DFT results

Si (Fd-3m, cubic), constant hydrostatic P = −2 GPa, (111)[11-2] shear, other σ_ij relaxed, stress and strain referenced to the state under P alone
functional: DFT-PBEsol
Cauchy shear stress τ under 1.4% shear deformation: 0.73 GPa
Cauchy shear stress τ under 3.5% shear deformation: 1.78 GPa
Cauchy shear stress τ under 7% shear deformation: 3.33 GPa
Cauchy shear stress τ under 10.5% shear deformation: 4.56 GPa
Cauchy shear stress τ under 14% shear deformation: 5.45 GPa
Cauchy shear stress τ under 17.5% shear deformation: 6.15 GPa

AlN (P63mc), ordered alloy with Mn on 1 of 8 Al sites, wurtzite structure, neutral Al7MnN8 cell of symmetry P3m1, in shear on (10-10) along [-12-10], other stresses relaxed
functional: DFT-PBEsol
Cauchy shear stress τ under 20% shear deformation: 12.8 GPa
Cauchy shear stress τ under 21% shear deformation: 12.7 GPa
Cauchy shear stress τ under 21.9% shear deformation: 12.6 GPa
Cauchy shear stress τ under 22.8% shear deformation: 12.1 GPa
Cauchy shear stress τ under 24.5% shear deformation: 10.1 GPa